| compound | system | theory | remark | initial-state shift in In 3d core-electron binding energy (ΔCEBE) from its perfect-crystal value, for a single atom 2.5 Å from the defect center [eV] | initial-state contribution to the In 3d XPS binding-energy shift from the pristine crystal, averaged over 2 atoms 2.6 Å from the defect centre [eV] | initial-state shift in In 3d core-electron binding energy (ΔCEBE) from its perfect-crystal value, for a single atom 2.7 Å from the defect center [eV] |
|---|---|---|---|---|---|---|
| c-indium sesquioxide | bromine substitutional on oxygen (Br(O)), charge state +1 | r2SCAN | such values missed their lab check, which had only other elements | 0.78 | 0.83 | 0.81 |